{"compound": "OsCs2O2Cl4", "space_group": "#139", "system": "(100) facet, 10.8 Å slab", "method": "HSE", "E_vac − E_VBM [eV]": 6.87}